First-principles data

Pd(111) on NiSi2(110) (fluorite structure) by r2SCAN+rVV10 → spacing 1.88 Å
bilayer Li2WSe4 by r2SCAN+rVV10 (remark: this method failed a lab check: work of separation) → work of separation 0.208 J/m²